bare Ru(0001) surface, F atom (bonded to Hf) of intact adsorbed HfF4, coverage 0.99 per nm² / PBEsol ΔSCF on r2SCAN+rVV10 geometries (remark: not checked against measurements) / F 1s core-electron binding energy shift (ΔCEBE) relative to F bound to Hf in an isolated HfF4 molecule once the adsorbate-free substrate's work function is added: -3.12 eV
bare (110) face of RuAl, F atom (bonded to Si, and to Al of the surface; one of 2 alike) of intact adsorbed SiF4, coverage 1.00 per nm² / RPBE ΔSCF on r2SCAN+rVV10 geometries (remark: not checked against measurements; partly dissociated, with a bond stretched by over 18%; at best metastable, as a reacted form is lower) / F 1s core-electron binding energy shift (ΔCEBE) relative to F bound to Si in an isolated SiF4 molecule once the adsorbate-free substrate's work function is added: -5.02 eV
diamond cubic Si (Fd-3m), fluorine interstitial neighboring the fluorine interstitial, charge 0, atom: F with 2 Si at 1.74 to 2.13 Å and 1 F at 2.19 Å, part of the defect / PBEsol ΔSCF on r2SCAN geometries (remark: such values missed their lab check, which had only other elements; one k-point can split like atoms by about 0.3 eV) / ΔE_B(F 1s) relative to F_i (q = +1): -2.04 eV
bare NiSi (010) substrate (Pnma axes, b < a, c), F atom (bonded to C; one of 6 alike) of intact adsorbed hexafluoroacetylacetone (enol), coverage 0.89 per nm² / PBEsol ΔSCF on r2SCAN+rVV10 geometries (remark: not checked against measurements; the thin slab distorts; the surface is metastable, as it has a lower form) / core-level F 1s binding-energy shift (relative to F bonded to C in gaseous Hhfac, 1.35 Å from its heavy neighbour, after adding the adsorbate-free surface's work function): -1.90 eV
bare m-HfO2(-111) surface, F atom (bonded to 3 Hf of the surface) of reacted F2 (split into 2 × F (on Hf)), coverage 0.76 per nm² / PBEsol ΔSCF on r2SCAN+rVV10 geometries (remark: not checked against measurements; other products may be lower) / F 1s XPS chemical shift referenced to the F-bonded F atom of gas-phase F2: -7.51 eV
β-Si3N4(0001) surface with 6.0 NH2 and 6.0 NH groups per nm², F atom (in F4H3MoN2; bonded to Mo; accepting an H bond from N) of the adsorbed product of the step N-MoF5* + N2H4 → N-MoF4(NHNH2)* + HF (earlier: MoF6 binds at N-H and loses F as HF), coverage 0.67 per nm² / r2SCAN ΔSCF on r2SCAN+rVV10 geometries (remark: not checked against measurements; the product may have lower forms) / F 1s binding energy shift relative to F bonded to Mo in gas-phase MoF6: -6.03 eV / ΔBE_initial(F 1s) vs. F bonded to Mo in MoF6(g): -5.00 eV / final-state effect on the F 1s core-electron binding energy shift from F bonded to Mo in gaseous MoF6: -1.03 eV
bare Mo(110) surface, F atom (bonded to 3 Mo of the surface; one of 3 alike) of reacted NF3 (split into N (on Mo) and 3 × F (on Mo)), coverage 0.89 per nm² / PBEsol ΔSCF on r2SCAN+rVV10 geometries (remark: not checked against measurements; other products may be lower) / F 1s core-electron binding energy shift (ΔCEBE) relative to F bound to N in an isolated NF3 molecule once the adsorbate-free substrate's work function is added: -5.23 eV
Al2O3 (amorphous, 7.2 surface F per nm²), F atom (bonded to Al of the surface) of reacted XeF2 (split into Xe (with no bond to the surface) and 2 × F (on Al)), coverage 0.90 per nm² / r2SCAN ΔSCF on r2SCAN+rVV10 geometries (remark: not checked against measurements; one small patch, and a learned potential made the glass; the surface is metastable, as it has a lower form; other products may be lower) / F 1s binding energy shift relative to F bonded to Xe in gas-phase XeF2: -0.67 eV / ΔBE_initial(F 1s) vs. F bonded to Xe in XeF2(g): -1.12 eV / final-state effect on the F 1s core-electron binding energy shift from F bonded to Xe in gaseous XeF2: 0.45 eV